Computed values

Q: What does HSE06 hybrid DFT give for calcium substituting for strontium (CaSr) in orthorhombic SrAuAg (Pnma, #62) (1 in 8) (remark: doubtful: it includes the strain energy of another functional's geometry)?
A: The substitution energy E<sub>sub</sub> is 0.09 eV.

Q: What does r2SCAN+D4+SOC give for gallium substituting for indium (GaIn) in rhombohedral Ag<sub>5</sub>In (R32, #155) (1 in 4) (remark: doubtful: it includes the strain energy of another functional's geometry)?
A: The substitution energy E<sub>sub</sub> is 0.27 eV.

Q: What does optB88-vdW give for Ti substituting for Hf in Hf3N (R-3c) (1 in 24) (remark: doubtful: it includes the strain energy of another functional's geometry)?
A: The substitution energy E<sub>sub</sub> is 0.21 eV.

Q: What does r2SCAN meta-GGA give for cobalt substituting for magnesium (CoMg) in orthorhombic MgZr<sub>2</sub>N<sub>3</sub> (Pnma, #62) (1 in 8)?
A: The substitution energy E<sub>sub</sub> is 2.42 eV.

Task: estimate the GGA-PBEsol result for Sc substituting for Zr in Zr2Zn3Al3 (Pmmm) (1 in 8) (remark: doubtful).
Answer: substitution energy E<sub>sub</sub> 0.20 eV

Q: What does BEEF-vdW give for antimony substituting for selenium (SbSe) in tetragonal KNa<sub>4</sub>CuO<sub>2</sub>Se (P4/mmm, #123) (1 in 4)?
A: The substitution energy E<sub>sub</sub> is 2.89 eV.

Q: What does HSE06 hybrid DFT give for Sn substituting for Ti (site 2 of 2) in D024 TiPt3 (P63/mmc) (1 in 8)?
A: The substitution energy E<sub>sub</sub> is 2.00 eV.

Q: What does DFT-LDA give for germanium substituting for tin (GeSn) in trigonal SnHgS<sub>2</sub> (P-3m1, #164) (1 in 9)?
A: The substitution energy E<sub>sub</sub> is 0.40 eV.

Task: estimate the GGA-PBEsol result for Mg substituting for In (6-fold site) in Ni2AgIn (P-3m1) (1 in 9).
Answer: substitution energy E<sub>sub</sub> 0.31 eV

Task: estimate the PET-OMat-S (machine-learned potential) result for cadmium substituting for zinc (CdZn) in tetragonal Ca<sub>2</sub>Ag<sub>5</sub>Zn<sub>2</sub> (P4/mmm, #123) (1 in 8) (remark: doubtful: it relaxed to a cell whose proportions differ from the given one's by over 8%).
Answer: substitution energy E<sub>sub</sub> 0.14 eV

Q: What does GGA-PBEsol give for nitrogen substituting for oxygen (NO) (site 11 of 14) in triclinic La<sub>2</sub>Si<sub>2</sub>O<sub>7</sub> (P1, #1) (1 in 28)?
A: The substitution energy E<sub>sub</sub> is 5.57 eV.

Task: estimate the r2SCAN+D3(BJ) result for beryllium substituting for antimony (BeSb) in tetradymite-type Sb<sub>2</sub>SeTe<sub>2</sub> (R-3m, #166) (1 in 14) (remark: doubtful).
Answer: substitution energy E<sub>sub</sub> 0.44 eV

Q: What does r2SCAN meta-GGA give for Mn substituting for Cu in BeCu2SiTe4 (I-42m) (1 in 8)?
A: The substitution energy E<sub>sub</sub> is 0.15 eV.

Q: What does rev-vdW-DF2 give for indium substituting for ruthenium (InRu) (14-fold site) in tetragonal Ru<sub>2</sub>PtNiAl<sub>4</sub> (P4mm, #99) (1 in 8) (remark: doubtful: it includes the strain energy of another functional's geometry)?
A: The substitution energy E<sub>sub</sub> is 1.83 eV.

Task: estimate the HSE06 hybrid DFT result for scandium substituting for hafnium (ScHf) (site 1 of 2) in monoclinic Hf<sub>2</sub>TiNbSi<sub>8</sub> (Pm, #6) (1 in 4).
Answer: substitution energy E<sub>sub</sub> -0.19 eV

Task: estimate the DFT-LDA result for Al substituting for B (site 1 of 2) in GaB4P5 (Imm2) (1 in 12) (remark: doubtful: it includes the strain energy of another functional's geometry).
Answer: substitution energy E<sub>sub</sub> 0.52 eV

Q: What does optB88-vdW give for silicon substituting for titanium (SiTi) in cubic perovskite SrTiO<sub>3</sub> (1 in 8)?
A: The substitution energy E<sub>sub</sub> is 2.31 eV.

Task: estimate the GGA-PBEsol result for boron substituting for carbon (B<sub>C</sub>) (next to 3 Hf, 1 Nb and 2 V) in triclinic VHf<sub>2</sub>NbC<sub>4</sub> (P-1, #2) (1 in 16).
Answer: substitution energy E<sub>sub</sub> 0.44 eV

Q: What does GGA-PBEsol give for cadmium substituting for silver (CdAg) in tetragonal YAgIn<sub>5</sub> (P4/mmm, #123) (1 in 4)?
A: The substitution energy E<sub>sub</sub> is 0.52 eV.

Task: estimate the r2SCAN meta-GGA result for niobium substituting for titanium (NbTi) (site 1 of 2) in orthorhombic Ti<sub>3</sub>Rh (Cmcm, #63) (1 in 24).
Answer: substitution energy E<sub>sub</sub> 0.09 eV

Q: What does HSE06 hybrid DFT give for Ga substituting for Sb in Au3Sb2 (R-3m) (1 in 14)?
A: The substitution energy E<sub>sub</sub> is -0.19 eV.

Task: estimate the r2SCAN meta-GGA result for iron substituting for iridium (FeIr) in rhombohedral LiSr<sub>3</sub>IrO<sub>6</sub> (R-3c, #167) (1 in 4).
Answer: substitution energy E<sub>sub</sub> -1.48 eV

Q: What does r2SCAN+rVV10 give for Y substituting for Ca in Ca2CoSi2O7 (P-421m) (1 in 8)?
A: The substitution energy E<sub>sub</sub> is 0.55 eV.

Task: estimate the DFT-LDA result for rhodium substituting for tantalum (RhTa) in alpha-Ta<sub>2</sub>C (1 in 18) (remark: doubtful: it includes the strain energy of another functional's geometry).
Answer: substitution energy E<sub>sub</sub> 1.70 eV

Q: What does HSE06 hybrid DFT give for thallium substituting for cadmium (TlCd) in cubic Mg<sub>3</sub>CdS<sub>4</sub> (P-43m, #215) (1 in 8) (remark: doubtful: it includes the strain energy of another functional's geometry)?
A: The substitution energy E<sub>sub</sub> is 1.88 eV.

Task: estimate the r2SCAN+SOC result for zinc substituting for indium (ZnIn) (site 2 of 5) in trigonal In<sub>5</sub>AlAs<sub>4</sub>Sb<sub>2</sub> (P3m1, #156) (1 in 15) (remark: doubtful: it includes the strain energy of another functional's geometry).
Answer: substitution energy E<sub>sub</sub> 0.50 eV

Q: What does GGA-PBEsol give for Cd substituting for Ta in monoclinic LaTaO4 (P21/c) (1 in 4)?
A: The substitution energy E<sub>sub</sub> is 11.89 eV.

Q: What does BEEF-vdW give for iridium substituting for osmium (IrOs) in tetragonal CsRb<sub>2</sub>OsO<sub>4</sub> (I-4m2, #119) (1 in 4) (remark: doubtful: it includes the strain energy of another functional's geometry)?
A: The substitution energy E<sub>sub</sub> is 0.83 eV.

Task: estimate the PET-OMat-S (machine-learned potential) result for arsenic substituting for lead (AsPb) (9-fold site) in hexagonal Th<sub>5</sub>Pb<sub>4</sub> (P6<sub>3</sub>/mcm, #193) (1 in 16).
Answer: substitution energy E<sub>sub</sub> -1.16 eV

Q: What does HSE06 hybrid DFT give for silicon substituting for aluminum (SiAl) (site 4 of 6) in monoclinic Ru<sub>2</sub>NiAgAl<sub>6</sub> (C2, #5) (1 in 18) (remark: doubtful: it includes the strain energy of another functional's geometry)?
A: The substitution energy E<sub>sub</sub> is 1.23 eV.

Q: What does optPBE-vdW give for manganese substituting for iridium (MnIr) in tetragonal MgIrGe (P4/nmm, #129) (1 in 8) (remark: doubtful: it includes the strain energy of another functional's geometry)?
A: The substitution energy E<sub>sub</sub> is 0.64 eV.

Task: estimate the GGA-PBEsol result for Sr substituting for Ba in BaTiBi3 (P63/mmc) (1 in 6).
Answer: substitution energy E<sub>sub</sub> 0.49 eV